crystal & theory & remark & result \\
\hline
Pm-3m Ni3Si(100) on P42/mmc PtS(101) & r2SCAN+rVV10 & this method failed a lab check: work of separation & work of separation per unit area 3.12 J m⁻² \\
F-43m AlSb(110) on F-43m InP(110) & r2SCAN+rVV10 & - & work of separation per unit interface area 1.70 J m⁻²; minimum distance across the interface 2.35 angstrom; interface dipole barrier -0.03 eV \\
CdSnP$_{2}$(110) [I$\bar{4}$2d]/CuGaTe$_{2}$(110) [I$\bar{4}$2d] interface & r2SCAN+rVV10 & - & work of separation per unit interface area 1.34 J m⁻²; minimum distance across the interface 2.23 angstrom; interface dipole barrier 0.13 eV \\
CuGaTe$_{2}$(110) [I$\bar{4}$2d]/CdS(110) [F$\bar{4}$3m] interface & r2SCAN+rVV10 & - & work of separation per unit interface area 1.05 J m⁻²; minimum distance across the interface 2.25 angstrom; interface dipole barrier -0.11 eV \\
F-43m GaSb(110) on C2/m As2Te3(201) & r2SCAN+rVV10 & - & work of separation per unit area 0.28 J m⁻²; minimum interfacial distance 2.84 angstrom; potential step due to the interface dipole 0.22 eV \\
Mo$_{3}$Ge(111) [Pm$\bar{3}$n]/Pd$_{3}$P$_{2}$S$_{8}$(0001) [P$\bar{3}$m1] interface & r2SCAN+rVV10 & this method failed a lab check: work of separation & work of separation per unit area 2.32 J m⁻² \\
TaN(10$\bar{1}$1) [P$\bar{6}$m2]/CoSn$_{2}$(100) [I4/mcm] interface & r2SCAN+rVV10 & - & work of separation per unit area 2.46 J m⁻²; minimum interfacial distance 2.50 angstrom; work function of the film minus that of the substrate -0.09 eV \\
Ca(110) [Fm$\bar{3}$m]/ThTe(110) [Pm$\bar{3}$m] interface & r2SCAN+rVV10 & - & work of separation per unit area 1.37 J m⁻²; minimum interfacial distance 3.22 angstrom; work function of the film minus that of the substrate 0.33 eV \\
MoSe$_{2}$(0001) [P6$_{3}$/mmc]/ZnGa$_{2}$O$_{4}$(111) [Fd$\bar{3}$m] interface & r2SCAN+rVV10 & - & work of separation per unit area 0.79 J m⁻²; minimum interfacial distance 2.33 angstrom; potential step due to the interface dipole -0.71 eV \\
I4/mcm CoSn2(110) on P4/nmm SrTiN2(001) & r2SCAN+rVV10 & this method failed a lab check: work of separation & work of separation per unit area 1.00 J m⁻² \\
P-6m2 NbN(10-10) on R-3m CuAlO2(01-12) & r2SCAN+rVV10 & this method failed a lab check: work of separation & work of separation per unit area 2.03 J m⁻² \\
CuInSe$_{2}$(110) [I$\bar{4}$2d]/CuBr(110) [F$\bar{4}$3m] interface & r2SCAN+rVV10 & - & work of separation per unit interface area 0.66 J m⁻²; minimum distance across the interface 2.31 angstrom; interface dipole barrier -0.10 eV \\
interface between Re(0001) and Ta$_{2}$B(101) & r2SCAN+rVV10 & - & interface separation energy 5.32 J m⁻²; work of adhesion (limited to the metal's work of cohesion) 5.32 J m⁻²; contact angle θ 49 °; equilibrium interfacial distance d$_{0}$ 1.93 angstrom \\
NbC(100) [Fm$\bar{3}$m]/TiSi(210) [Pnma] interface & r2SCAN+rVV10 & - & work of separation per unit area 1.77 J m⁻²; minimum interfacial distance 1.92 angstrom; work function of the film minus that of the substrate -0.82 eV \\
ScSi(111) [Cmcm]/Ag$_{2}$ZnSnS$_{4}$(103) [I$\bar{4}$2m] interface & r2SCAN+rVV10 & this method failed a lab check: work of separation & work of separation per unit area 1.72 J m⁻² \\
interface between Tl(0001) and LaB$_{6}$(111) & r2SCAN+rVV10 & - & interface separation energy 0.86 J m⁻²; work of adhesion (limited to the metal's work of cohesion) 0.86 J m⁻²; contact angle θ 33 °; equilibrium interfacial distance d$_{0}$ 2.55 angstrom \\